Simulation summary

Co5O8 (space group F-43m) by DFT-PBEsol => density of states within about 0.4 eV of the Fermi level 0.857 states/eV per atom, spin polarisation near the Fermi level -42.99 %, largest spin moment on one atom 2.433 μB
Sn4GaS8 (space group F-43m) by hybrid DFT (HSE06) => density of states within about 0.4 eV of the Fermi level 0.436 states/eV per atom, shear modulus (Hill average) 9.13 GPa, Young's modulus (Hill average) 25.72 GPa, elastic constant C11 55.69 GPa, elastic constant C12 42.06 GPa, elastic constant C44 11.11 GPa